Calculated properties

a mean-field microkinetic model on r2SCAN+rVV10//rev-vdW-DF2 (worse than guessing on published processes) predicts that thermal atomic layer deposition of Ru on Ru(10-11) from Ru(chd)(CO)3 and O2, with the metal precursor dosed first (doses: 10 Pa for 2 s then 100 Pa for 10 s, with 5 s purges, chd: 1,3-cyclohexadiene) (remark: this model missed its lab check; the precursor already loosens a ligand as it lands; the model has no sink for the precursor's carbon, so any that stays limits growth; saturation is unsure, as dense layers rebuild the surface; unlimited, CVD-like growth from an endless supply of gas) has a net Ru atom uptake per ALD cycle at 200 °C of 300 atoms/nm² and a net Ru atom uptake per ALD cycle at 300 °C of 33000 atoms/nm².